Simulation summary

At the HSE06 level, In(Cu) in stannite-type CZGeSe (1 in 10) shows a calculated energy of the lowest unoccupied state relative to the highest occupied state of 0.000 eV.
According to SCAN+rVV10, Pd2InS3 in P-3m1 has an electronic density of states near the Fermi level (within about 0.4 eV) of 0.417 states/eV per atom.
According to PBEsol, Ba3AsPS8 in P3m1 has an energy at which optical absorption first reaches 10 per micrometre of 2.900 eV, a reflectance R at λ = 589 nm of 22.27 %, a refractive index at 589 nm of 2.782, an extinction coefficient k at 589 nm of 0.111, a refractive index at 193 nm of 2.105 and an extinction coefficient k at 193 nm of 1.946.
According to r2SCAN+D3(BJ), Hf-site vanadium in strontium hafnium oxide in R-3c (1 in 6) has a total magnetization of the cell of 1 μ_B and a maximum spin magnetic moment on a single atom of 0.855 μ_B.
According to r2SCAN+D3(BJ), osmium(IV) chloride in Cmmm has a maximum spin magnetic moment on a single atom of 1.195 μ_B.
At the BEEF-vdW level, Ir8Ag5Rh in Amm2 (remark: doubtful: it includes the strain energy of another functional's geometry) shows a ΔHf of 0.27 eV/atom.
According to HSE06, Ti(Zr) in CaY2ZrP4 in P2/m (1 in 4) has an electronic density of states near the Fermi level (within about 0.4 eV) of 0.101 states/eV per atom.
According to PBEsol+D3(BJ), Be8Se5O3 in Cm has an energy at which optical absorption first reaches 10 per micrometre of 3.821 eV, a reflectance R at λ = 589 nm of 20.84 %, a refractive index at 589 nm of 2.680, an extinction coefficient k at 589 nm of 0.013, a refractive index at 193 nm of 2.983 and an extinction coefficient k at 193 nm of 1.839.
At the vdW-DF-cx level, the (100) surface of Ba2CdB2O6 in C2/m (4.2 Å film) (remark: doubtful: it includes the strain energy of another functional's geometry) shows a surface energy σ of 0.91 J/m^2.
According to HSE06, Se(Cl) (site 1 of 3) in Cs2Sn2Cl5I in Amm2 (1 in 20) has a calculated energy of the lowest unoccupied state relative to the highest occupied state of 0.000 eV.
According to r²SCAN, Co(Fe) in Y2Mn3FeSi4 in P-4m2 (1 in 4) (remark: doubtful) has a unit-cell parameter a of 3.872 Å, a length of lattice vector c of 10.41 Å, a mean dopant–neighbour distance over the 4 closest atoms of 2.326 Å and a relative variation of the volume per atom of -0.173 %.
According to PBEsol+SOC, the (110) surface of ZrMoO4 in I41/amd (3.5 Å film) has a maximum spin magnetic moment on a single atom of 1.234 μ_B and a largest magnitude of the atomic orbital moment μL of 0.045 μ_B.